First-principles data

At the HSE06 hybrid DFT level, an O vacancy next to 2 substitutional N on 2 neighboring O sites, near the interface of amorphous SiO2 on amorphous InGaZnO4 (a-InGaZnO4 side of interface 1, d = 3.3 Å) (remark: one site in one model; a metastable level; the glass itself may hold the carrier; includes a wider rearrangement of the stack; an unsure charge correction; this method missed its lab check) shows a (+5/+4) charge transition level above the a-InGaZnO4 VBM of 2.41 eV and a (+4/+3) charge transition level above the a-InGaZnO4 VBM of 2.06 eV.
At the r2SCAN meta-GGA level, a Ga vacancy with added 2 H near the interface of amorphous Al2O3 on amorphous InGaZnO4 (a-InGaZnO4 side of interface 1, d = 2.2 Å) (remark: one site in one model; a metastable level in HSE06; the glass itself may hold the carrier; includes a wider rearrangement of the stack; the same calculation in HSE06 missed its lab check) shows a (+3/+2) charge transition level above the a-InGaZnO4 VBM of 0.24 eV and a (+1/0) charge transition level above the a-InGaZnO4 VBM of 0.86 eV.